{"formula": "NbWV2S5Te3", "sg": "#6", "xc": "r²SCAN+D3(BJ)", "calculated band gap [eV]": 0.00}
{"formula": "InGa2", "sg": "#227", "case": "Hg dopant on an In site, 1 in 8", "xc": "PBEsol", "remark": "doubtful", "density of states within about 0.4 eV of the Fermi level [states/eV per atom]": 0.441}